First-principles data

r2SCAN+rVV10 run on a-SiO2 with 4.1 surface OH sites per nm², band of the antisymmetric deformation of CH3 bonded to C (mixed with the scissor of CH2 bonded to C and N; antisymmetric deformation of CH3 bonded to N; 7 modes per cell) at the reacting site before the step O-H* + O-Hf(NEtMe)3* → (O)2Hf(NEtMe)2* + HNEtMe (earlier: Hf(NEtMe)4 binds at O-H and loses NEtMe as HNEtMe), 1.5 nm² cell (remark: not checked against measurements; one small patch, and a learned potential made the glass) finished: infrared band strength per cell for out-of-plane polarisation = 15 km/mol
scalar-relativistic MP2 run on two-atom system of uncharged Sn and La in free space, lowest electronic state found, relative to the separate atoms (remark: not checked against measurements) finished: V(r = 0.45 Å) = 5043.6 eV, V(r = 0.5 Å) = 3703.0 eV, V(r = 0.6 Å) = 2038.3 eV, V(r = 0.7 Å) = 1212.2 eV, V(r = 0.8 Å) = 765.0 eV, V(r = 0.9 Å) = 485.7 eV
r2SCAN meta-GGA run on Al-substituted 4H-SiC (P63mc, dopant concentration 7.6×10²⁰ cm⁻³, 1.56% of Si positions), periodic array of neutral dopants, site beside 4 C (hexagonal), at the undoped r2SCAN lattice, site symmetry 3m, no spin-orbit coupling (remark: not checked against measurements; another form is close in energy, and other methods may prefer it) finished: E_VBM − E_F of the pure host at equal hole concentration with a homogeneous compensating background charge = 0.134 eV
r2SCAN-D4/SMD//B3LYP-D4 with 12 explicit outer waters run on the aqueous equilibrium [Cu(C3H4N2)(H2O)3]⁺ ⇌ [Cu(C3H4N2)(OH)] + 2 H2O + H⁺, ligand, in any protonation state: pyrazole (remark: the same calculation in ωB97M-V/SMD missed its lab check; the method's mean absolute error on like measurements is 2.6 log units) finished: acid dissociation constant (pKa) at 25 °C = 8.1
RPBE on r2SCAN+rVV10 geometries run on one Ti atom on a free-standing 1H-WS2 sheet missing one complete WS_6 trigonal prism (remark: the same calculation in r2SCAN+rVV10 missed its lab check; includes a lasting relaxation of the sheet; the empty opening is metastable) finished: E_sheet + E_free atom − E_sheet+atom at the most stable site = 7.29 eV, transition-state energy relative to the isolated atom, for passage through the sheet = -7.11 eV, relative energy of the deepest site (zero: adatom on pristine sheet) = -5.75 eV, energy of the penetration transition state referenced to the adatom on the pristine sheet = -5.57 eV
ωB97M-V//ωB97X-D3(BJ) run on gas-phase dissociation RuMe4⁺ → RuMe3 + CH3⁺ (remark: not checked against measurements) finished: dissociation energy D_0 = 4.81 eV
DD-r2SCAN run on monoclinic HfO2 (P21/c), Sr on Hf's site next to interstitial H, net spin 0 μB at charge +1 and 1 μB at charge 0 (remark: one charge is never the lowest (negative U)) finished: (+/0) level relative to the valence band maximum = 1.28 eV, (+/0) level's depth below the conduction band minimum = 5.30 eV
scalar-relativistic r2SCAN run on an isolated pair of neutral Fe and Ga atoms, lowest electronic state found, head-on collision, by centre-of-mass energy (remark: not checked against measurements) finished: r_min(E = 1 eV) = 1.781 angstrom, r_min(E = 3 eV) = 1.660 angstrom, r_min(E = 10 eV) = 1.458 angstrom, r_min(E = 30 eV) = 1.238 angstrom, r_min(E = 100 eV) = 0.983 angstrom, r_min(E = 300 eV) = 0.758 angstrom
HSE06 hybrid DFT run on indium-doped ZrO2 in the polar Pca2_1 phase, In on 12.5% of cation sites with compensating V_O on 3.12% of O sites, stress-free, one quasi-random Zr28In4O62 cell finished: ⟨ε^S⟩, static relative permittivity = 26.2, static k value along the long a-axis at fixed strain = 21.0, static relative permittivity ε_r along the b axis at constant strain = 25.4, static dielectric constant parallel to the polarization axis c at constant strain = 32.2
PBEsol on r2SCAN+rVV10 geometries run on rutile modification of TiO2, (100) film strained 25% of the way to the lattice of MoO2, space group Pnnm, the ideal rutile cell's axes (remark: this method missed its lab check) finished: electronic dielectric constant along a = 7.21, high-frequency dielectric constant along b = 7.32, high-frequency dielectric constant along c = 8.84
r2SCAN meta-GGA run on monoclinic Ga2O3, lithium substituting for gallium, on the Ga site with 4 O neighbours at a mean 1.84 Å, net spin 3 μB at charge +1 and 2 μB at charge 0, in a metastable form at charge 0 (remark: the spin is unsure; such energies were too low in their lab check) finished: vertical emission energy for radiative capture of an electron by the defect in charge state +1 = 2.07 eV
LAK on r2SCAN geometries run on amorphous In-Ga-O with In:Ga = 1:2, Ga atom (bonded to 5 O; 3.61 Å from the defect) at an O vacancy holding two H (charge 0; as two H on metals; the missing O was bonded to 1 In and 2 Ga; nearest metals Ga at 1.9 Å, In at 2.4 Å, In at 3.1 Å, Ga at 3.3 Å and Ga at 3.4 Å) (remark: such values missed their lab check; a learned potential made the glass; includes a lasting rearrangement of the glass) finished: quadrupole interaction constant C_Q of the ⁷¹Ga nucleus = -13.2 MHz
r2SCAN meta-GGA run on Ge (Fd-3m) with Bi on 3.12% of the Ge sites (1.4×10²¹ cm⁻³), periodic array of neutral dopants, at the undoped r2SCAN lattice, no spin-orbit coupling, conduction band edge taken at L (remark: not checked against measurements; the sampled k-points may miss some valleys) finished: Fermi energy above the conduction band edge for jellium doping of the pure host to the same electron density = 0.523 eV
DD-RSH-CAM run on B-Ta2O5, platinum substituting for tantalum finished: nearest-neighbour Pt–O distance, charge state -3 = 1.97 angstrom, off-center distance of the Pt dopant, charge state -3 = 0.25 angstrom
GGA-PBEsol run on magnesium-doped Hf0.5Zr0.5O2 in the polar Pca2_1 phase, Mg on 6.25% of cation sites with compensating V_O on 3.12% of O sites, (111) film at 0% biaxial strain, one quasi-random Hf15Zr15Mg2O62 cell (remark: not checked against measurements) finished: computed band gap (counting any defect levels) = 3.78 eV
HSE06 on r2SCAN geometries run on amorphous InGaZnO4 generated with a cooling rate of 270 K/ps, Ga atom (bonded to 4 O; 3.14 Å from the defect) at interstitial H (charge -1; as H on metal; nearest metals Ga at 1.7 Å, In at 2.0 Å, In at 2.7 Å, Ga at 3.1 Å and Ga at 3.1 Å) (remark: such values missed their lab check; a learned potential made the glass; usually not the lowest form at this charge) finished: quadrupole interaction constant C_Q of the ⁷¹Ga nucleus = 16.6 MHz
ωB97M-V//r2SCAN+rVV10 run on HNMe2 adsorbed on a free monolayer of WSe2, coverage 0.66 per nm², intact (remark: not checked against measurements) finished: E_ads (negative for stable adsorption) = -0.43 eV
ωB97M-V//ωB97X-D3(BJ) run on gaseous CI, name: iodomethylidyne radical finished: energy of the optimised cation relative to the vertically ionised molecule = -0.19 eV, anion relaxation energy (E_relaxed − E_neutral geometry) = -0.24 eV
transition-state theory on rev-vdW-DF2//r2SCAN+rVV10 run on a-Al2O3 slab with 7.2 surface OH per nm², reaction MoCl5 → MoCl4* + Cl* at a full inhibitor layer of (dimethylamino)dimethyl(octyl)silane (bound by SiMe2(nOct)(NMe2) + H* → SiC10H23* + C2H7N; 2.7 per nm²), less one molecule per cell,, 1.11 nm² cell, gas at 10 Pa (remark: not checked against measurements; energies may be too low, as the slab itself rearranged; from a constrained structure, not a true saddle; one patch of a glass that a learned potential made; the slab has a lower form; the top may be a constrained point on the way into the layer; with estimated vibrations) finished: base-10 logarithm of the unimolecular rate constant from the adsorbed state in s⁻¹ at 400 °C = 9.0
PBE0-D3(BJ) run on gas-phase reaction LaCl2(OtBu) → LaCl2 + OtBu finished: length of the La-O bond to the dissociating ligand before dissociation = 2.069 angstrom, Σ(Wiberg-Mayer bond orders) to the leaving ligand = 1.19, reciprocal of the compliance constant of the bond that breaks = 281 N/m, net charge on the dissociating ligand in the undissociated reactant from Bader analysis = -0.64 e, D_e to unrelaxed fragments = 499 kJ mol⁻¹
r2SCAN+rVV10 run on Si0.5Ge0.5(100)-2×1 with one H saturating the dangling bond of each dimer atom, etch step (*Ge)(*GeH)(*Si)Si(OH) + H2O(g) → (*GeH)(*Si)Si(OH)2 + *GeH (H2O breaking the Si-Ge back bond), at the Si that starts bonded to O at 1.66, Si at 2.36, Ge at 2.40 and Ge at 2.47 Å, whose 2.40 Å bond breaks, 1.22 nm² cell (remark: one random arrangement of the alloy; so low a frequency is only rough) finished: lower limit on the imaginary-mode frequency ν_i at the saddle point = 180 cm-1
PBEsol ΔSCF on r2SCAN geometries run on cubic InP (F-43m), antimony substituting for indium, charge 0, atom: Sb with 4 P at 2.65 to 2.70 Å, part of the defect (remark: such values missed their lab check, which had only other elements; one k-point can split like atoms by about 0.3 eV; less sure, as charge may have moved towards the hole) finished: ΔE_B(Sb 3d) relative to Sb_In (q = +2) = -1.58 eV
ωB97M-V//ωB97X-D3(BJ) run on gaseous SnH2(SH), name: dihydrido(sulfanyl)tin (remark: not checked against measurements) finished: adiabatic ionization potential = 7.27 eV
HSE06 hybrid DFT run on Sb on Se's site in free-standing monolayer 1T-PtSe2 (remark: such sites, shapes and spins missed their lab check) finished: μ_spin, net, at charge -1 = 0.0 Bohr magnetons, nearest-neighbour Sb–Pt distance in charge state -1 = 2.63 angstrom, Bader (QTAIM) charge of the Sb atom, q = -1 = 0.72 e